DFT results

Calculations on a neutral vacancy on the Se sublattice (next to 1 Sn and 2 Ta) in Sn3TaS4Se4 (P2/m) (24-atom supercell, referenced to the pure elements) with MACE-MPA-0 (machine-learned potential) (remark: doubtful: it includes the strain energy of another functional's geometry) yield a defect formation enthalpy ΔH_f of 1.02 eV.
Calculations on a neutral Ge antisite on the Au site in Zn2AuCaGe (I4mm) (25-atom supercell, referenced to the pure elements) with HSE06 (remark: doubtful: it includes the strain energy of another functional's geometry) yield a defect formation enthalpy ΔH_f of 0.35 eV.
Calculations on a neutral Ti antisite on the Al site in Al6Ti7 (R-3m) (52-atom supercell, Al-rich conditions) with SevenNet-0 (machine-learned potential) yield a defect formation enthalpy ΔH_f of 1.24 eV.
Calculations on a neutral vacancy on the Fr sublattice in CuFrCl3 (C2/c) (30-atom supercell, referenced to the pure elements) with r2SCAN+rVV10 yield a defect formation enthalpy ΔH_f of 5.41 eV.
Calculations on a neutral vacancy on the In sublattice (site 3 of 8) in In8Te3Se4S (P3m1) (48-atom supercell, referenced to the pure elements) with mBEEF (remark: doubtful: it includes the strain energy of another functional's geometry) yield a defect formation enthalpy ΔH_f of 2.91 eV.
Calculations on a neutral Se antisite on the S site (site 1 of 3) in ordered PbS0.75Se0.25 (P2/m) (32-atom supercell, referenced to the pure elements) with optB88-vdW (remark: doubtful: it includes the strain energy of another functional's geometry) yield a defect formation enthalpy ΔH_f of 0.42 eV.
With HSE06, we obtain for a neutral vacancy on the Sc sublattice (site 3 of 3) in InSc3Y2N6 (C2) (36-atom supercell, referenced to the pure elements) (remark: doubtful: it includes the strain energy of another functional's geometry) a defect formation enthalpy ΔH_f of 11.04 eV.
Calculations on a neutral Al vacancy (next to 4 P) in Ga2Al2P3As (P3m1) (32-atom cell, from the pure elements) with r2SCAN+D3(BJ) (remark: doubtful: it includes the strain energy of another functional's geometry) yield a defect formation enthalpy ΔH_f of 5.21 eV.
With SevenNet-l3i5+D3(BJ) (machine-learned potential), we obtain for a neutral O self-interstitial in Ga4CdO7 (C2/c) (24-atom supercell, referenced to the pure elements) a defect formation enthalpy ΔH_f of 1.49 eV.
Calculations on a neutral Li interstitial in SnSiO3 (R-3) (30-atom cell, from the pure elements) with OFR2 (remark: doubtful: it includes the strain energy of another functional's geometry) yield a defect formation enthalpy ΔH_f of 0.42 eV.
With vdW-DF3-opt2, we obtain for a neutral S antisite on the Sn site (next to 2 S and 4 Te) in Sn3Ge3STe5 (P1) (24-atom supercell, referenced to the pure elements) a defect formation enthalpy ΔH_f of 1.33 eV.
With LDA, we obtain for a neutral Ge self-interstitial in ordered Ge0.6Si0.4 (Imm2) (30-atom supercell, Ge-rich conditions) (remark: doubtful) a defect formation enthalpy ΔH_f of 3.94 eV.
With PBEsol, we obtain for a neutral Ni-on-Pt antisite (4-fold site) in La2Pt3NiGa4 (P-4m2) (30-atom cell, from the pure elements) a defect formation enthalpy ΔH_f of 0.90 eV.
With SevenNet-l3i5 (machine-learned potential), we obtain for a neutral Ta vacancy (next to 3 Ag, 9 Co and 4 Ta) in Ta4Co7Ag (R-3m) (36-atom cell, from the pure elements) a defect formation enthalpy ΔH_f of 1.74 eV.
Calculations on a neutral Ge-on-Se antisite (site 1 of 4) in KLaGeSe4 (P21) (28-atom cell, from the pure elements) with r2SCAN yield a defect formation enthalpy ΔH_f of 3.27 eV.
With LDA, we obtain for a neutral As-on-P antisite (site 6 of 6) in TaNb3AsP3 (Cm) (32-atom cell, from the pure elements) (remark: doubtful: it includes the strain energy of another functional's geometry) a defect formation enthalpy ΔH_f of 0.71 eV.
Calculations on a neutral vacancy on the Au sublattice (next to 4 In and 4 Sn) in Sn2In4Au3 (I-4m2) (45-atom supercell, referenced to the pure elements) with HSE06 (remark: doubtful: it includes the strain energy of another functional's geometry) yield a defect formation enthalpy ΔH_f of 0.99 eV.
With HSE06, we obtain for a neutral vacancy on the Na sublattice in ZnNaSO4F (C2/c) (32-atom supercell, referenced to the pure elements) (remark: doubtful: it includes the strain energy of another functional's geometry) a defect formation enthalpy ΔH_f of 6.26 eV.
With PET-OMat-S (machine-learned potential), we obtain for a neutral Cu antisite on the Sc site (next to 2 Cu) in Cu2Sc5 (C2/c) (28-atom supercell, Cu-rich conditions) a defect formation enthalpy ΔH_f of 0.38 eV.
Calculations on a neutral vacancy on the In sublattice (next to 6 In and 8 Pd) in In4Pd3Ir (P4/mmm) (32-atom supercell, referenced to the pure elements) with r2SCAN yield a defect formation enthalpy ΔH_f of 1.43 eV.
With r2SCAN, we obtain for a neutral Cu antisite on the Al site (next to 11 Al, 2 Cu and 2 Pt) in Al8CuPt2Ir (C222) (36-atom supercell, referenced to the pure elements) a defect formation enthalpy ΔH_f of 0.42 eV.
Calculations on a neutral interstitial H atom in Al12WNb2Ti (Cmm2) (48-atom supercell, referenced to the pure elements) with HSE06 (remark: doubtful: it includes the strain energy of another functional's geometry) yield a defect formation enthalpy ΔH_f of 0.56 eV.
Calculations on a neutral Sr antisite on the Ba site in ordered Ba0.5Sr0.5 (P63/mmc) (36-atom supercell, Ba-rich conditions) with PET-OMAD-S (machine-learned potential) yield a defect formation enthalpy ΔH_f of -0.03 eV.
With HSE06, we obtain for a neutral vacancy on the P sublattice in AlGa4N4P (Imm2) (50-atom supercell, referenced to the pure elements) (remark: doubtful: it includes the strain energy of another functional's geometry) a defect formation enthalpy ΔH_f of -0.19 eV.
With r2SCAN, we obtain for a neutral In self-interstitial in In2AuNa3 (Fd-3m) (24-atom supercell, referenced to the pure elements) a defect formation enthalpy ΔH_f of 0.48 eV.
With PBEsol+D3, we obtain for a neutral As-on-B antisite (site 3 of 4) in B3P2As (Pmm2) (24-atom cell, from the pure elements) (remark: doubtful) a defect formation enthalpy ΔH_f of 3.82 eV.
With PET-MAD-S 1.6 (machine-learned potential), we obtain for a neutral Al antisite on the Pd site (12-fold site) in AlPd3 (P4/mbm) (32-atom supercell, Pd-rich conditions) a defect formation enthalpy ΔH_f of 1.78 eV.
With HSE06, we obtain for a neutral Ga self-interstitial in Ga4In4P3As5 (P3m1) (48-atom supercell, referenced to the pure elements) a defect formation enthalpy ΔH_f of 2.30 eV.
Calculations on a neutral vacancy on the Zr sublattice in AlZrSc2C (P4/mmm) (30-atom supercell, referenced to the pure elements) with LDA (remark: doubtful: it includes the strain energy of another functional's geometry) yield a defect formation enthalpy ΔH_f of 3.90 eV.
Calculations on a neutral vacancy on the Rb sublattice (site 2 of 2) in rubidium oxide (R-3m) (24-atom supercell, Rb-rich conditions) with HSE06 (remark: doubtful: it includes the strain energy of another functional's geometry) yield a defect formation enthalpy ΔH_f of 2.28 eV.
Calculations on a neutral vacancy on the S sublattice in ordered NbS0.5Se1.5 (P-6m2) (36-atom supercell, referenced to the pure elements) with r2SCAN+D3(BJ) yield a defect formation enthalpy ΔH_f of 2.37 eV.
With PBEsol, we obtain for a neutral interstitial B atom in Ga9ZrSc2 (P4/mmm) (48-atom supercell, referenced to the pure elements) a defect formation enthalpy ΔH_f of 1.96 eV.